Calculated properties

HSE06 hybrid DFT run on zinc-blende BN, copper incorporated on the boron sublattice, charge +1, spin 3/2, about Td symmetry, nucleus: B with 4 N at 1.55 to 1.57 Å, 4.44 Å from the atom with the most spin, mean of 12 alike finished: boron-11 quadrupole coupling constant (QCC) = -0.14 MHz, ∫(ρ↑ − ρ↓) dV over the atom's Voronoi cell = -0.002 electrons, p-orbital spin population in the atom's PAW sphere = -0.001 electrons